* CaNiBN (space group P4/nmm): DFT-PBE V/N 11.9 Å3/atom
* CaMnSe<sub>2</sub>O<sub>6</sub> (space group Pc): r2SCAN+U formation energy per atom -1.69 eV atom⁻¹